Calculated properties

Calculations on tetragonal Sc2InN3 (space group No. 139) (-1.2% [001] uniaxial strain) with PBEsol on HSE06 bands with spin–orbit coupling (remark: doubtful) yield a 300 K hole mobility μ_p, avg. over crystal directions of 154.5 cm2/V·s and a 300 K mobility of holes averaged over directions perpendicular to the stress of 228.7 cm2/V·s.